When Hf2 Nb5 (R-3m) is calculated with DFT (r2SCAN) (remark: without LO-TO splitting), the top zone-centre optical mode is 189 cm-1.
We ran DFT (r2SCAN) on BaMgSi3 (I-4m2) and found that its ΔE_f is -0.17 eV per atom.
When Ag1 Cd1 Cu1 S4 Sn1 (I-4) is calculated with PET-MAD-S 1.6+D3(BJ) (machine-learned potential), the G_VRH is 16.10 GPa, the polycrystalline Young's modulus (Hill) is 44.59 GPa, the elastic constant C11 is 77.71 GPa, the elastic constant C12 is 62.20 GPa, the elastic constant C13 is 57.49 GPa and the elastic constant C33 is 72.40 GPa.
When bismuthinite (Bi2S3) (shear strain of +2.4% between the [010] and [100] directions) is calculated with HSE06+D3, the theoretical min. direct gap is 2.133 eV, the strain energy per atom is 0.208 meV atom⁻¹ and the τ_shear is 0.093 GPa. As measured, Bi2S3 (Pnma) has a smallest direct gap of 1.7 eV (electrodeposited film).
We ran DFT (PBEsol) on CuAu2Zn3 (P4/mmm) and found that its B_0 is 140 GPa.
We ran MACE-MPA-0 (machine-learned potential) on HfCu (P4/nmm) (on the lattice of HfPd) (remark: without LO-TO splitting) and found that its top zone-centre optical mode is 140 cm-1.
We ran hybrid DFT (HSE06) on Ti2 V1 W1 (Fm-3m) (remark: without LO-TO splitting) and found that its top zone-centre optical mode is 268 cm-1.
We ran DFT (LDA) on ordered In0.5Ga0.5S (R3m) and found that its lowest Γ-point phonon frequency excluding acoustic modes (imaginary reported as negative) is 57.88 cm-1.
We ran DFT (PBEsol) on Ge1 Mo1 Ti1 (Pmmn) and found that its B_0 is 182 GPa.
We ran SevenNet-0 (machine-learned potential) on Y2VFeO2Se4 (C2/m) and found that its cell volume per atom is 17.4 Å³ per atom.
We ran DFT (LDA) on Bi1 Ga1 O6 S1 (P312) and found that its one-third of the trace of the high-frequency dielectric tensor is 5.181, its orientationally averaged refractive index in the long-wavelength limit is 2.276 and its n_e − n_o is 0.073.
When O4 Ru1 (C2/c) is calculated with rev-vdW-DF2, the theoretical electronic band gap is 2.27 eV.
When Cu1 Pd5 Ti2 (I4/mmm) ((001) biaxial strain, ε = -2.4%) is calculated with CHGNet 0.3.0 (machine-learned potential), the cell volume per atom is 14.6 Å³ per atom.
When Na1 O4 Rb2 Tc1 (I-4) is calculated with MACE-MPA-0 (machine-learned potential), the lowest Γ-point phonon frequency excluding acoustic modes (imaginary reported as negative) is 61.77 cm-1.
When hcp Ti is calculated with DFT (PBEsol), the unit-cell parameter a is 2.901 angstrom, the c-axis length is 4.590 angstrom, the D_calc is 4.752 g/cm3, the ⟨d_NN⟩ is 2.841 angstrom, the shortest Ti nearest-neighbour distance is 2.841 angstrom and the d_max from Ti to its first coordination shell is 2.901 angstrom. In the lab, Ti (P63/mmc) shows a = 2.95, c = 4.686 Å and a density of 4.49 g/cm³ (given as specific gravity).
We ran WC on C4 Hf1 Nb2 V1 (I4/mmm) and found that its D(E) averaged from about 0.2 eV below to about 0.2 eV above E_F is 0.402 states/eV per atom.